Calculated properties

At the transition-state theory on ωB97M-V//r²SCAN+rVV10 level, the reaction Ru(chd)(CO)3 → Ru(chd)(CO)2* + CO (Ru(chd)(CO)3 = tricarbonyl(1,3-cyclohexadiene)ruthenium) on methylated a-SiO$_2$ (SiOCH model) with 2.8 Si-CH$_3$ and 1.4 OH per nm² (10 Pa gas pressure, 1.45 nm² cell) (remark: r2SCAN+rVV10 missed its lab check on sticking probabilities; one patch of a glass that a learned potential made; the slab may have a lower form; with estimated vibrations) shows a Arrhenius activation energy of the reaction from the adsorbed state (250 °C) of 1.56 eV, a log10 of the rate constant of the reaction from the adsorbed state in s⁻¹ (250 °C) of -2.1, a log10 of the reverse rate constant in s⁻¹ (250 °C) of 7.5 and a log10 of the reaction probability per collision (250 °C) of -14.8.
According to transition-state theory on r²SCAN+rVV10, the reaction O-H* + MoO2Br2 → O-MoO2Br* + HBr at a full inhibitor layer of bis(dimethylamino)dimethylsilane (bound by SiMe2(NMe2)2 + H* → SiC4H12N* + C2H7N; 1.8 per nm²) on a-Al$_2$O$_3$ slab with 7.2 surface OH per nm² (10 Pa gas pressure, 1.11 nm² cell) (remark: not checked against measurements; an unconfirmed saddle; one patch of a glass that a learned potential made; the slab has a lower form; with estimated vibrations) has a Arrhenius activation energy of the reaction from the adsorbed state (400 °C) of 0.94 eV, a log10 of the prefactor of the reaction from the adsorbed state in s⁻¹ (400 °C) of 13.2, a log10 of the rate constant of the reaction from the adsorbed state in s⁻¹ (400 °C) of 6.2 and a log10 of the reaction probability per collision (400 °C) of -2.1.
At the transition-state theory on optB88-vdW//r²SCAN+rVV10 level, the reaction [C6H6N]* + Hf(MeCp)2Me2 → Me* + [C6H6N]Hf(MeCp)2Me (Hf(MeCp)2Me2 = dimethylbis(methylcyclopentadienyl)hafnium) at a full inhibitor layer of aniline (bound by aniline + OH* → C6H6N* + H2O; 4.2 per nm²), less one molecule per cell, on amorphous HfO2 with 6.7 OH per nm² (1.19 nm² cell, gas at 10 Pa) (remark: not checked against measurements; from a constrained structure, not a true saddle; one patch of a glass that a learned potential made; with estimated vibrations) shows a Arrhenius activation energy of the reaction from the adsorbed state (250 °C) of 1.75 eV, a log10 of the rate constant of the reaction from the adsorbed state in s⁻¹ (250 °C) of -5.5, a log10 of the reverse rate constant in s⁻¹ (250 °C) of -1.4 and a log10 of the reaction probability per collision (250 °C) of -14.9.
According to transition-state theory on rev-vdW-DF2//r²SCAN+rVV10, the reaction C5HF6O2* + H2O → Hhfac + OH* at a full inhibitor layer of hexafluoroacetylacetone (enol) (bound by Hhfac + NH2* → C5HO2F6* + NH3; 1.7 per nm²) on amorphous Si$_3$N$_4$ with 4.3 NH$_2$ and 4.3 NH per 100 Å² of surface (10 Pa gas pressure, 1.16 nm² cell) (remark: r2SCAN+rVV10 missed its lab check on layers' densities and losses; its edge-sharing tetrahedra may be unusually reactive; one patch of a glass that a learned potential made; the slab has a lower form) has a Arrhenius activation energy of the reaction from the adsorbed state (250 °C) of 1.04 eV, a log10 of the rate constant of the reaction from the adsorbed state in s⁻¹ (250 °C) of 0.4, a log10 of the reverse rate constant in s⁻¹ (250 °C) of -2.2, a Arrhenius activation energy of desorption of the gaseous product (250 °C) of 0.63 eV, a log10 of the rate constant of desorption of the gaseous product in s⁻¹ (250 °C) of 11.2 and a log10 of the reaction probability per collision (250 °C) of -12.9.
According to transition-state theory on rev-vdW-DF2//r²SCAN+rVV10, the reaction MoO2Cl2 → MoO2Cl* + Cl* at a full inhibitor layer of dichlorodimethylsilane (bound by SiMe2Cl2 → SiC2H6* + 2 Cl*; 2.0 per nm²) on bare W(110) slab (10 Pa gas pressure, 1.48 nm² cell) (remark: not checked against measurements; the inhibitors move aside, over an unknown barrier; with estimated vibrations) has a Arrhenius activation energy of the reaction from the adsorbed state (400 °C) of 0.11 eV, a log10 of the rate constant of the reaction from the adsorbed state in s⁻¹ (400 °C) of 12.4, a log10 of the reverse rate constant in s⁻¹ (400 °C) of 7.8 and a log10 of the reaction probability per collision (400 °C) of 0.0.
At the transition-state theory on rev-vdW-DF2//r²SCAN+rVV10 level, the reaction Hf(NMe2)4 → C8H23HfN4* + H* (by C-H scission; Hf(NMe2)4 = tetrakis(dimethylamido)hafnium) at a full inhibitor layer of iodoethane (bound by EtI → C2H4* + I* + ½ H2; 2.5 per nm²) on bare Ru(0001) slab (10 Pa gas pressure, 1.57 nm² cell) (remark: not checked against measurements; with estimated vibrations) shows a Arrhenius activation energy of the reaction from the adsorbed state (250 °C) of 0.62 eV, a log10 of the rate constant of the reaction from the adsorbed state in s⁻¹ (250 °C) of 2.7, a log10 of the reverse rate constant in s⁻¹ (250 °C) of 10.8 and a log10 of the reaction probability per collision (250 °C) of -9.7.
At the transition-state theory on r²SCAN+rVV10 level, the reaction RuCp2 → C10H9Ru* + H* (by C-H scission, on the surface's metal atoms; RuCp2 = bis(cyclopentadienyl)ruthenium) on TiN (100), bare (10 Pa gas pressure, 1.16 nm² cell) (remark: this method missed its lab check on sticking probabilities) shows a Arrhenius activation energy of the reaction from the adsorbed state (250 °C) of 1.35 eV, a log10 of the prefactor of the reaction from the adsorbed state in s⁻¹ (250 °C) of 12.4, a log10 of the rate constant of the reaction from the adsorbed state in s⁻¹ (250 °C) of -0.6 and a log10 of the reaction probability per collision (250 °C) of -10.2.
At the transition-state theory on r²SCAN+rVV10 level, the reaction Ru(tmm)(CO)3 → Ru(tmm)(CO)2* + CO* (Ru(tmm)(CO)3 = tricarbonyl(trimethylenemethane)ruthenium) at a full inhibitor layer of ethanol (bound by EtOH → C2H5O* + ½ H2; 4.7 per nm²), less one molecule per cell, on bare Cu(111) slab (10 Pa gas pressure, 1.48 nm² cell) (remark: not checked against measurements; from a constrained structure, not a true saddle; the inhibitors move aside, over an unknown barrier; the top may be a constrained point on the way into the layer; with estimated vibrations) shows a Arrhenius activation energy of the reaction from the adsorbed state (250 °C) of 0.90 eV, a log10 of the prefactor of the reaction from the adsorbed state in s⁻¹ (250 °C) of 13.6, a log10 of the rate constant of the reaction from the adsorbed state in s⁻¹ (250 °C) of 4.9, a log10 of the reverse rate constant in s⁻¹ (250 °C) of 3.5 and a log10 of the forward rate per site in s⁻¹, ignoring the reverse reaction (250 °C) of -3.8.